r²SCAN+rVV10 gives the reaction O-[C3H9Si]* + Ir(acac)3 → O-Ir(acac)2* + [C3H9Si]acac (Ir(acac)3 = tris(acetylacetonato)iridium) at a full inhibitor layer of (dimethylamino)trimethylsilane (bound by SiMe3(NMe2) + H* → SiC3H9* + C2H7N; 2.8 per nm²) on a-SiO2 (4.1 OH/nm²) (cell footprint 1.45 nm²) (remark: not checked against measurements; from a constrained structure, not a true saddle; one patch of a glass that a learned potential made; the slab has a lower form) an apparent barrier (transition state vs. separated reactants) of 4.16 eV.